| Formula | System | Method | Remark | Long-range E_m from the lowest-energy site in the +1 charge state [eV] |
|---|---|---|---|---|
| H_i in a melt-quenched a-InGaZnO₄ model, dT/dt = -270 K/ps during the quench | 168-atom sample no. 6 | r2SCAN | a learned potential made the glass; the activation energy is too high, to judge by measurements | 1.34 |